[r²SCAN] amorphous InGaZnO_x (In/Ga/Zn molar ratio 2/1/2), O atom (bonded to 2 In and 1 Ga; to 2 In and 2 Ga without the defect; 2.58 Å from the defect) at an O vacancy holding one H (charge -1; as H on metal; the missing O was bonded to 1 In, 1 Ga and 2 Zn; nearest metals Ga at 1.5 Å, In at 1.9 Å, Zn at 2.2 Å, In at 3.0 Å and In at 3.6 Å) (remark: not checked against measurements; a learned potential made the glass; metals trap two of the electrons, and in HSE06 such forms are almost never as stable as charge +1; without the cell's charged background, about 0.2 eV higher per unit of positive charge; with the core hole its sign may differ): O 1s binding energy shift without final-state effects, relative to the O average in the defect-free film = -0.42 eV, initial-state O 1s core-level binding energy shift relative to the same atom in the defect-free structure = -0.33 eV
[r²SCAN] amorphous form of InGaZnO₄, O atom (bonded to 3 In and 1 Zn; 3.55 Å from the defect) at interstitial H (charge -1; as a hydroxyl; nearest metals Zn at 2.4 Å, In at 2.6 Å, In at 2.6 Å, Zn at 2.8 Å and In at 3.2 Å) (remark: not checked against measurements; a learned potential made the glass; it may ionize in a larger cell; metals trap two of the electrons, and in HSE06 such forms are almost never as stable as charge +1; includes a lasting rearrangement of the glass; without the cell's charged background, about 0.2 eV higher per unit of positive charge; with the core hole its sign may differ): O 1s binding energy shift without final-state effects, relative to the O average in the defect-free film = 0.13 eV, initial-state O 1s core-level binding energy shift relative to the same atom in the defect-free structure = 0.02 eV
[r²SCAN] amorphous InGaZnO_x (In/Ga/Zn molar ratio 3/1/2), O atom (bonded to 4 In; 3.50 Å from the defect) at an O vacancy (charge +2; the missing O was bonded to 3 In; nearest metals In at 2.1 Å, In at 2.2 Å, In at 2.6 Å, In at 2.7 Å and Zn at 3.6 Å) (remark: not checked against measurements; a learned potential made the glass; without the cell's charged background, about 0.2 eV higher per unit of positive charge; with the core hole its sign may differ): O 1s binding energy shift without final-state effects, relative to the O average in the defect-free film = -0.01 eV, initial-state O 1s core-level binding energy shift relative to the same atom in the defect-free structure = -0.04 eV
[r²SCAN] amorphous In-Ga-Zn oxide (In:Ga:Zn = 5:1:3), O atom (bonded to 3 In and 1 Zn; 2.53 Å from the defect) at interstitial H (charge +1; as a hydroxyl; nearest metals Zn at 2.2 Å, Ga at 2.4 Å, In at 2.5 Å, In at 2.8 Å and In at 2.9 Å) (remark: not checked against measurements; a learned potential made the glass; without the cell's charged background, about 0.2 eV higher per unit of positive charge; with the core hole its sign may differ): O 1s binding energy shift without final-state effects, relative to the O average in the defect-free film = 0.27 eV, initial-state O 1s core-level binding energy shift relative to the same atom in the defect-free structure = 0.17 eV
[r²SCAN] amorphous In-Ga-Zn oxide (In:Ga:Zn = 5:1:6), O atom (neighbours Zn at 2.00 Å (which has 4 O), In at 2.08 Å (5 O), Zn at 2.10 Å (4 O), In at 2.13 Å (6 O); 3.52 Å from the defect) at interstitial H (charge -1; as H on metal; nearest metals Zn at 1.7 Å, In at 2.0 Å, In at 2.6 Å, Zn at 3.0 Å and Ga at 3.1 Å) (remark: not checked against measurements; a learned potential made the glass; usually not the lowest form at this charge; without the cell's charged background, about 0.2 eV higher per unit of positive charge; with the core hole its sign may differ): O 1s binding energy shift without final-state effects, relative to the O average in the defect-free film = 0.33 eV, initial-state O 1s core-level binding energy shift relative to the same atom in the defect-free structure = 0.47 eV
[r²SCAN] amorphous form of In₂O₃, O atom (bonded to 4 In; 3.28 Å from the defect) at interstitial H (charge -1; as a hydroxyl; nearest metals In at 2.6 Å, In at 2.7 Å, In at 2.7 Å, In at 2.8 Å and In at 2.9 Å) (remark: not checked against measurements; a learned potential made the glass; it may ionize in a larger cell; metals trap two of the electrons, and in HSE06 such forms are almost never as stable as charge +1; without the cell's charged background, about 0.2 eV higher per unit of positive charge; with the core hole its sign may differ): O 1s binding energy shift without final-state effects, relative to the O average in the defect-free film = 0.04 eV, initial-state O 1s core-level binding energy shift relative to the same atom in the defect-free structure = 0.22 eV
[r²SCAN] amorphous InGaZnO_x (In/Ga/Zn molar ratio 1/1/2), O atom (bonded to 2 In and 2 Zn; 2.91 Å from the defect) at interstitial H (charge -1; as a hydroxyl; nearest metals Zn at 2.3 Å, Zn at 2.3 Å, Ga at 2.5 Å, Ga at 2.8 Å and In at 3.0 Å) (remark: not checked against measurements; a learned potential made the glass; metals trap two of the electrons, and in HSE06 such forms are almost never as stable as charge +1; without the cell's charged background, about 0.2 eV higher per unit of positive charge; with the core hole its sign may differ): O 1s binding energy shift without final-state effects, relative to the O average in the defect-free film = 0.20 eV, initial-state O 1s core-level binding energy shift relative to the same atom in the defect-free structure = 0.00 eV
[r²SCAN] amorphous InGaZnO_x (In/Ga/Zn molar ratio 4/2/3), O atom (bonded to 1 In and 2 Ga; 3.59 Å from the defect) at an O vacancy (charge 0; the missing O was bonded to 3 In; nearest metals In at 1.6 Å, In at 2.0 Å, In at 2.2 Å, Ga at 3.0 Å and Zn at 3.2 Å) (remark: not checked against measurements; a learned potential made the glass; with the core hole its sign may differ): O 1s binding energy shift without final-state effects, relative to the O average in the defect-free film = 0.19 eV, initial-state O 1s core-level binding energy shift relative to the same atom in the defect-free structure = -0.03 eV
[r²SCAN] amorphous InGaZnO_x (In/Ga/Zn molar ratio 10/1/1), O atom (bonded to 2 In and 1 Ga; 3.04 Å from the defect) at interstitial H (charge -1; as H on metal; nearest metals In at 1.9 Å, In at 2.3 Å, In at 2.9 Å, Ga at 3.1 Å and Ga at 3.4 Å) (remark: not checked against measurements; a learned potential made the glass; usually not the lowest form at this charge; without the cell's charged background, about 0.2 eV higher per unit of positive charge; with the core hole its sign may differ): O 1s binding energy shift without final-state effects, relative to the O average in the defect-free film = 0.08 eV, initial-state O 1s core-level binding energy shift relative to the same atom in the defect-free structure = -0.07 eV
[r²SCAN] amorphous In-Ga-Zn oxide (In:Ga:Zn = 1:1:4), O atom (bonded to 1 In and 4 Zn; to 4 Zn without the defect; 3.63 Å from the defect) at interstitial H (charge +1; as a hydroxyl; nearest metals In at 2.5 Å, Zn at 2.5 Å, Zn at 2.5 Å, Zn at 2.7 Å and In at 2.8 Å) (remark: not checked against measurements; a learned potential made the glass; includes a lasting rearrangement of the glass; without the cell's charged background, about 0.2 eV higher per unit of positive charge; with the core hole its sign may differ): O 1s binding energy shift without final-state effects, relative to the O average in the defect-free film = 0.31 eV, initial-state O 1s core-level binding energy shift relative to the same atom in the defect-free structure = 0.30 eV
[r²SCAN] amorphous form of Ga₂O₃, O atom (bonded to 3 Ga; 2.95 Å from the defect) at an O vacancy holding two H (charge +2; as one H on metal and a hydroxyl; the missing O was bonded to 3 Ga; nearest metals Ga at 1.8 Å, Ga at 1.8 Å, Ga at 2.6 Å, Ga at 3.1 Å and Ga at 3.5 Å) (remark: not checked against measurements; a learned potential made the glass; without the cell's charged background, about 0.2 eV higher per unit of positive charge; with the core hole its sign may differ): O 1s binding energy shift without final-state effects, relative to the O average in the defect-free film = -0.10 eV, initial-state O 1s core-level binding energy shift relative to the same atom in the defect-free structure = 0.07 eV
[r²SCAN] amorphous In-Zn mixed oxide with a molar In-to-Zn ratio of 5:1, O atom (bonded to 4 In; 2.63 Å from the defect) at interstitial H (charge -1; as a hydroxyl; nearest metals In at 2.4 Å, In at 2.6 Å, In at 2.6 Å, In at 2.9 Å and In at 3.0 Å) (remark: not checked against measurements; a learned potential made the glass; it may ionize in a larger cell; metals trap two of the electrons, and in HSE06 such forms are almost never as stable as charge +1; includes a lasting rearrangement of the glass; without the cell's charged background, about 0.2 eV higher per unit of positive charge; with the core hole its sign may differ): O 1s binding energy shift without final-state effects, relative to the O average in the defect-free film = -0.02 eV, initial-state O 1s core-level binding energy shift relative to the same atom in the defect-free structure = -0.42 eV